## β-OPb
AMSET (on r²SCAN's bands) results
electron mobility μn in the solar cell: 74.8 cm2/V·s
hole mobility μp in the solar cell: 2.5 cm2/V·s

## tetragonal CrO6Ti2 (I4_1md)
r²SCAN+U results
ΔHf: -2.8 eV per atom